Calculated properties

DFT-r2SCAN gives Ni5Be [Cmmm] an E_f of -0.10 eV atom⁻¹.